Simulation summary

r²SCAN gives Ir3Ge7 (space group Im-3m) a ΔEf of -0.2 eV per atom.
r²SCAN predicts that V3GaC2 (space group P6_3/mmc, no. 194) has a defect-free London length λL calculated with r2SCAN, including the spin-orbit correction if any of 65 nm, a clean-limit coherence length (r2SCAN, with any SOC correction) of 1351 nm, a product λ⟨ω²⟩ of EPC constant and mean square phonon frequency in r2SCAN, with any SOC correction of 943 meV² and an Allen–Dynes logarithmic average frequency of 39.3 meV.
TASK predicts that Ge2Se3 (space group Pnma, no. 62) has a calculated smallest vertical gap minus fundamental gap at the TASK level of 0.18 eV.
r²SCAN predicts that CuZn2GaS4 (space group I-4, no. 82) has a high-frequency relative permittivity of 6.26, a minimum optical phonon frequency at q = 0 of 89 cm^-1, a max. Gamma-point phonon frequency (incl. LO/TO splitting) of 374 cm^-1 and a mean polar phonon frequency of 263 cm^-1.